Calculated properties

Crystal & Symmetry & System & Theory & Remark & Result \\
\hline
MgVCo$_2$ & P4/mmm & neutral Co$_{V}$ center, 32 atoms per supercell, pure elements as reference & r2SCAN meta-GGA & doubtful & formation energy 0.7 eV \\
(010) Pt$_3$S$_2$Se$_2$Te$_2$ surface & C2/m & film thickness 7.7 Å & HSE06 hybrid DFT & doubtful: it includes the strain energy of another functional's geometry & surface formation energy 0.8 J m-2 \\
Ti5Mo & P-1 & (110) surface, 7.9 Å film & PET-MAD-S 1.6 (machine-learned potential) & - & surface formation energy 2.5 J m-2 \\
Nb$_4$SiBi$_2$ & I4/mcm & - & rev-vdW-DF2 & doubtful: it includes the strain energy of another functional's geometry & ΔE$_f$ -0.2 eV per atom \\
Ba$_4$MnTaO$_8$ & Cmmm & neutral H$_{i}$ center, 28 atoms per supercell, pure elements as reference & mBEEF & doubtful: it includes the strain energy of another functional's geometry & formation energy 0.4 eV \\
MgLa$_2$MnO$_6$ & R$\bar{3}$ & Cu$_{Mg}$ center, substituted fraction x = 1/4 & DFT-LDA & doubtful & net μ$_{spin}$ per cell 11 Bohr magnetons; max. atomic spin moment m$_s$ 2.863 Bohr magnetons \\
AgCd2AlS4 & I-42m & - & DFT-LDA & - & elastic stiffness c33 84.07 GPa; elastic stiffness c44 26.61 GPa; max. Γ phonon freq. (computed cell) 438.6 1/cm; Voigt-Reuss-Hill Poisson ratio ν$_{VRH}$ 0.382; longitudinal wave speed c$_L$ in a polycrystal 4.667 km/s; transverse sound velocity v$_t$ of the polycrystalline aggregate 2.041 km/s \\
HfNbMn$_2$ & Fm$\bar{3}$m & - & GGA-PBEsol & - & lattice parameter a 6.139 Å \\
(11$\bar{2}$0) Ti$_2$CSb surface & R$\bar{3}$m & film thickness 4.8 Å & r2SCAN meta-GGA & - & density of electronic states g(E) within roughly 0.2 eV on either side of the Fermi level 0.735 states/eV per atom \\
Na$_5$LaW$_4$O$_{16}$ & I4$_1$/a & Hg$_{Na}$ center (6-fold site), substituted fraction x = 1/10 & DFT-LDA & - & calculated HOMO-LUMO gap 0.182 eV \\
Ba3Ir4Ge16 & Fmmm & neutral Ge vacancy (site 4 of 4), 46-atom cell, from the pure elements & r2SCAN+D3(BJ) & doubtful: it includes the strain energy of another functional's geometry & formation energy 1.5 eV \\
NaBGeO4 & I-4 & - & GGA-PBEsol & - & calculated electronic band gap 4.5 eV \\
Ca$_3$SeC$_3$ & P$\bar{6}$m2 & - & GGA-PBEsol & - & bulk modulus K 63 GPa \\
Cu$_3$Zn & I4/mmm & Au$_{Cu}$ center (site 2 of 2), substituted fraction x = 1/24 & HSE06 hybrid DFT & - & density of electronic states g(E) within roughly 0.4 eV on either side of the Fermi level 0.216 states/eV per atom \\
HfSeH$_2$ & R$\bar{3}$m & - & MACE-MPA-0+D3(BJ) (machine-learned potential) & - & VRH shear modulus G 37.47 GPa; polycrystalline Young's modulus (Hill) 92.05 GPa; elastic stiffness c11 216.7 GPa; elastic stiffness c12 74.60 GPa; elastic stiffness c13 11.45 GPa; elastic stiffness c33 44.80 GPa \\
AgAuGa$_2$Se$_4$ & I$\bar{4}$ & - & PET-OMat-S+D3(BJ) (machine-learned potential) & - & ΔE$_f$ -0.3 eV per atom \\
Sn$_4$S$_5$ & I4/m & - & r2SCAN meta-GGA & - & bulk modulus K 51 GPa \\
MnPbTeO$_6$ & P312 & F$_{O}$ center, doped with 16.7% fluorine & r2SCAN meta-GGA & not the ground state & net μ$_{spin}$ per cell 4 Bohr magnetons; max. atomic spin moment m$_s$ 3.424 Bohr magnetons \\
CaPtPdGa$_2$ & I$\bar{4}$m2 & Sn$_{Ga}$ center, substituted fraction x = 1/10 & optB86b-vdW & - & density of electronic states g(E) within roughly 0.4 eV on either side of the Fermi level 0.501 states/eV per atom \\
SnSSe & - & Bi$_{S}$ center in a sheet, substituted fraction x = 1/12 & r2SCAN meta-GGA & doubtful & ionization potential (IP) 6.1 eV \\
Sc$_2$ZrN$_2$ & R$\bar{3}$m & In$_{Sc}$ center, substituted fraction x = 1/14 & GGA-PBEsol & - & density of electronic states g(E) within roughly 0.4 eV on either side of the Fermi level 0.511 states/eV per atom \\
Pt$_2$NiCuAl$_6$ & Cm & Mn$_{Pt}$ center (next to 8 Al, 2 Cu and 1 Pt), substituted fraction x = 1/6 & GGA-PBEsol & - & density of electronic states g(E) within roughly 0.4 eV on either side of the Fermi level 0.306 states/eV per atom \\
Y$_2$Ga$_4$ScAlN$_8$ & Amm2 & - & N12 & - & onset of the high-absorption region (α ≥ 10/μm) 3.241 eV; reflectivity at 589 nm 23.14 %; real part of the complex refractive index at 589 nm 2.854; optical extinction coefficient at a wavelength of 589 nm 0.024; real part of the complex refractive index at 193 nm 1.966; optical extinction coefficient at a wavelength of 193 nm 2.012 \\
Mg$_2$CdZn$_3$S$_6$ & Cm & - & HSE06 hybrid DFT & - & calculated largest energy gap near the Fermi level 3.269 eV; calculated HOMO-LUMO gap 3.269 eV \\
RhCo2Ni3Al6 & Amm2 & neutral Al-on-Ni antisite (site 2 of 3), 24-atom cell, from the pure elements & r2SCAN+rVV10 & doubtful: the cells may be in different spin or electronic states, so their differences needn't come from the stated change & formation energy 1.6 eV \\
HfPd$_9$Sn$_2$ & P4/mmm & As$_{Sn}$ center, substituted fraction x = 1/4 & MACE-MPA-0 (machine-learned potential) & - & ΔE$_{sub}$ 1.3 eV \\
TiMoAlN & P$\bar{3}$m1 & neutral Ti$_{Mo}$ center, 32 atoms per supercell, pure elements as reference & DFT-LDA & doubtful: it includes the strain energy of another functional's geometry & formation energy -2.5 eV \\
Y$_8$S$_7$ & I4/mmm & - & vdW-DF2 & - & calculated HOMO-LUMO gap 0.000 eV \\
CaPdGa$_2$Ge & I4mm & - & MACE-MPA-0 (machine-learned potential) & - & elastic stiffness c44 25.09 GPa; Voigt-Reuss-Hill Poisson ratio ν$_{VRH}$ 0.342; longitudinal wave speed c$_L$ in a polycrystal 3.760 km/s; transverse sound velocity v$_t$ of the polycrystalline aggregate 1.842 km/s; elastic Debye temperature θ$_D$ 227.6 K \\
RuNiCu$_4$Al$_6$ & P4mm & neutral Va$_{Al}$ center (site 6 of 6), 48-atom host supercell & r2SCAN meta-GGA & - & mean outward relaxation of the nearest neighbours around the defect -0.023 Å; largest atomic shift in the host crystal 0.174 Å \\
CoAuIn3 & P3m1 & - & r2SCAN meta-GGA & - & lattice parameter a 4.516 Å; lattice parameter c 5.531 Å \\
(110) VWFe$_2$ surface & P4/mmm & film thickness 5.8 Å & GGA-PBEsol & - & surface formation energy 3.3 J m-2 \\